{"compound": "θ-Ni2Si", "space_group": "P63/mmc", "system": "at 6 GPa", "method": "vdW-DF-cx", "density of states N(E) averaged over approximately EF ± 0.2 eV [states/eV per atom]": 0.554}
{"compound": "WTiGe2Si2", "space_group": "P4mm", "method": "GGA-PBEsol", "density of states N(E) averaged over approximately EF ± 0.2 eV [states/eV per atom]": 0.336}
{"compound": "WC-type NbN", "system": "-0.5% uniaxial strain along [0001]", "method": "WC", "density of states N(E) averaged over approximately EF ± 0.2 eV [states/eV per atom]": 0.122}
{"compound": "VNbCSi", "space_group": "R3m, No. 160", "system": "-1% biaxial strain in the (0001) plane", "method": "GGA-PBE", "density of states N(E) averaged over approximately EF ± 0.2 eV [states/eV per atom]": 0.931, "Fermi velocity averaged over the Fermi surface [10⁵ m/s]": 3.371, "E(ε) − E(0) [meV/atom]": 2.209, "average of the two in-plane principal stresses (tension taken as positive) [GPa]": -2.443}
{"compound": "MgGePBi", "space_group": "R3m, No. 160", "system": "-0.8% uniaxial strain along [1-100]", "method": "PBE+SOC", "remark": "doubtful", "density of states N(E) averaged over approximately EF ± 0.2 eV [states/eV per atom]": 0.372}
{"compound": "Co2Ni2GeSi3", "space_group": "Pm, No. 6", "system": "-1.5% biaxial strain in the (001) plane", "method": "optB86b-vdW", "density of states N(E) averaged over approximately EF ± 0.2 eV [states/eV per atom]": 0.360, "E(ε) − E(0) [meV/atom]": 5.450, "average of the two in-plane principal stresses (tension taken as positive) [GPa]": -4.747}
{"compound": "Pt2Si", "space_group": "P-62m", "system": "-1.5% uniaxial strain along [1-100]", "method": "GGA-PBEsol", "density of states N(E) averaged over approximately EF ± 0.2 eV [states/eV per atom]": 0.198, "E(ε) − E(0) [meV/atom]": 0.722, "uniaxial stress σ (positive in tension) [GPa]": -0.908}
{"compound": "Ti2TaRu3", "space_group": "P4/mmm, No. 123", "method": "GGA-PBEsol", "density of states N(E) averaged over approximately EF ± 0.2 eV [states/eV per atom]": 0.550}
{"compound": "Ti4C3N", "space_group": "Pm-3m, No. 221", "system": "+3% uniaxial strain along [001], other dimensions held", "method": "DFT-LDA", "density of states N(E) averaged over approximately EF ± 0.2 eV [states/eV per atom]": 0.223, "E(ε) − E(0) [meV/atom]": 14.79, "uniaxial stress σ (positive in tension) [GPa]": 15.74}
{"compound": "Ru2NbN3", "space_group": "P-3m1, No. 164", "method": "GGA-PBEsol", "remark": "doubtful", "density of states N(E) averaged over approximately EF ± 0.2 eV [states/eV per atom]": 0.330}
{"compound": "NiAs", "space_group": "F-43m, No. 216", "method": "GGA-PBEsol", "density of states N(E) averaged over approximately EF ± 0.2 eV [states/eV per atom]": 0.782, "Fermi velocity averaged over the Fermi surface [10⁵ m/s]": 6.697, "ΔE (vs. Cmc21 phase) [meV/atom]": 406.6}
{"compound": "HfTi2VSi4", "space_group": "Pmm2, No. 25", "system": "at 4 GPa", "method": "TPSS", "density of states N(E) averaged over approximately EF ± 0.2 eV [states/eV per atom]": 0.527}
{"compound": "Fe3PtNi2", "space_group": "P4/mmm, No. 123", "method": "GGA-PBEsol", "density of states N(E) averaged over approximately EF ± 0.2 eV [states/eV per atom]": 0.706, "DOS spin polarization near EF [%]": -51.20, "maximum atom-resolved spin moment [μ_B]": 2.711}
{"compound": "α-Zr", "method": "LDA (VWN)", "density of states N(E) averaged over approximately EF ± 0.2 eV [states/eV per atom]": 1.174, "Fermi velocity averaged over the Fermi surface [10⁵ m/s]": 3.101}
{"compound": "V2ZrSi2", "space_group": "I4/mmm, No. 139", "method": "GGA-PBE", "density of states N(E) averaged over approximately EF ± 0.2 eV [states/eV per atom]": 0.549}
{"compound": "GaBSb2", "space_group": "P-6m2", "method": "rev-vdW-DF2", "density of states N(E) averaged over approximately EF ± 0.2 eV [states/eV per atom]": 0.452, "Fermi velocity averaged over the Fermi surface [10⁵ m/s]": 8.092}
{"compound": "WNiAl2", "space_group": "Fm-3m, No. 225", "method": "GGA-PBEsol", "density of states N(E) averaged over approximately EF ± 0.2 eV [states/eV per atom]": 0.837, "Fermi velocity averaged over the Fermi surface [10⁵ m/s]": 3.622}
{"compound": "La2Tl", "space_group": "P63/mmc, No. 194", "method": "DFT-LDA", "density of states N(E) averaged over approximately EF ± 0.2 eV [states/eV per atom]": 1.625}
{"compound": "ScCd2", "space_group": "Fd-3m", "system": "on the lattice of ScAl2", "method": "GGA-PBE", "density of states N(E) averaged over approximately EF ± 0.2 eV [states/eV per atom]": 1.091}
{"compound": "Ge2SbGaTe5", "space_group": "P3m1, No. 156", "method": "DFT-LDA", "density of states N(E) averaged over approximately EF ± 0.2 eV [states/eV per atom]": 0.282}
{"compound": "β-SrSi2", "space_group": "I41/amd", "method": "LDA (VWN)", "density of states N(E) averaged over approximately EF ± 0.2 eV [states/eV per atom]": 0.279}
{"compound": "hcp Zn", "space_group": "P63/mmc, No. 194", "system": "+2% uniaxial strain along [0001]", "method": "GGA-PBEsol", "density of states N(E) averaged over approximately EF ± 0.2 eV [states/eV per atom]": 0.188, "uniaxial stress σ (positive in tension) [GPa]": 2.890}
{"compound": "BiSe", "space_group": "P63/mmc", "method": "GGA-PBEsol", "remark": "doubtful", "density of states N(E) averaged over approximately EF ± 0.2 eV [states/eV per atom]": 0.536, "Fermi velocity averaged over the Fermi surface [10⁵ m/s]": 6.898}
{"compound": "Na2Ga2SSe3", "space_group": "P3m1", "method": "DFT-LDA", "density of states N(E) averaged over approximately EF ± 0.2 eV [states/eV per atom]": 0.959}